Calculated properties

PBEsol run on orthorhombic La₂AlSi in Amm2 finished: ΔE_f = -0.59 eV atom⁻¹
PBEsol run on rhombohedral Mn₂AuC in R3̄m, (112̄0) surface, 5.8 Å slab finished: net magnetic moment μ = 1.24 μB/atom
PBEsol run on monoclinic RuPS in P2₁/c, (001) surface, 10.8 Å slab finished: EA = 4.96 eV
HSEsol run on η-Mn₃N₂, (110) surface, 5.9 Å slab (remark: not the ground state) finished: work function Φ = 3.61 eV
r2SCAN+D3(BJ) run on HfTi3Se8 in P-3m1 finished: N(E) within ~0.4 eV of E_F = 0.243 states/eV per atom, mixing enthalpy with respect to P3̄m1 HfSe₂ and P3̄m1 TiSe₂ = 12.76 meV/atom
r2SCAN run on orthorhombic RhGeTe in Pbca, (001) surface, 11.5 Å slab finished: valence band maximum below the vacuum level = 5.30 eV
rVV10 run on In7GaSe5S3 in Pm, sheet, 2 layers (remark: doubtful) finished: EA = 4.94 eV
AM05 run on cubic BaSrNiMoO₆ in F4̄3m finished: net magnetic moment μ = 0.20 μB/atom
PBEsol run on tetragonal Mg₂Sc₂Au₃Zn in P4̄m2, V_Au× (site 3 of 3), supercell size: 32 atoms finished: N(E) within ~0.4 eV of E_F = 0.528 states/eV per atom
MACE-MPA-0 (machine-learned potential) run on trigonal CaZnO₂ in P3₁21 finished: lowest ω_opt(Γ) (< 0 if imaginary) = 34.35 cm-1
HSE06 run on tetragonal Zr₅GaSn₂ in I4/mcm, (101) surface, 12.2 Å slab (remark: doubtful: it includes the strain energy of another functional's geometry) finished: surface energy γ = 1.70 J/m^2
r2SCAN run on Sc5FeZn4 in P4/mmm, (110) surface, 4.6 Å film finished: work function Φ = 3.36 eV
HISS run on NaScGe₂O₆ pyroxene, (001) surface, 8.0 Å slab finished: calculated band gap = 4.36 eV
HSE06 run on Ga2Se2Te in I41md finished: calculated maximum gap around the Fermi energy = 2.655 eV, calculated energy gap between occupied and unoccupied states = 2.655 eV
LDA (VWN) run on hexagonal Mn₃Co in P6₃/mmc, (0001) surface, 7.8 Å slab finished: calculated band gap = 0.00 eV
r2SCAN run on monoclinic ordered ZrTe₁.₂₅S₀.₇₅ in Cm (remark: doubtful: it includes the strain energy of another functional's geometry) finished: mixing enthalpy with respect to P63mc ZrTe₂ and P63mc ZrS₂ = 15.84 meV/atom
r2SCAN+SOC run on monoclinic Sr₂ZnPBi in P2₁/m, (010) surface, 6.7 Å slab (remark: doubtful: it includes the strain energy of another functional's geometry) finished: surface energy γ = 0.77 J/m^2
HSE06 run on trigonal HfZr₂Ru₃ in P3̄m1 (remark: doubtful: it includes the strain energy of another functional's geometry) finished: ΔE_f = -0.93 eV atom⁻¹
r2SCAN run on tetragonal SrHg₂In₂ in I4/mmm finished: a-axis lattice constant = 4.617 angstrom, lattice parameter c = 12.82 angstrom
PBEsol+DMFT run on orthorhombic Ti₂RuFe₂IrZnGa in I2₁2₁2₁ finished: largest long-lived d-shell local moment in the paramagnetic state = 0.929 Bohr magnetons, largest instantaneous d-electron local moment = 1.922 Bohr magnetons, quasiparticle mass enhancement = 1.650
PBEsol run on monoclinic ordered SnS₀.₅Se₀.₅Te in C2/m, Se_Sn× (next to 2 S, 2 Se and 2 Te), 36-atom supercell, referenced to the pure elements finished: E_form = 1.38 eV
PET-OMat-S (machine-learned potential) run on hexagonal CoZn₈ in P6̄2m finished: ΔE_f = 0.01 eV atom⁻¹
r2SCAN run on Cd2TaNbO7 in Cm (remark: doubtful) finished: hole eff. mass (directional harmonic avg.) = 1.764 m_0
PBEsol run on MgFeRhPt in F-43m finished: ΔE_f = -0.32 eV atom⁻¹